Calculated properties

tetragonal Al3Ru2 (I4/mmm) / LDA / ΔHf: -0.7 eV per atom
hexagonal Mo2N3V (P-6m2) / SevenNet-0 (machine-learned potential) / ΔHf: -0.7 eV per atom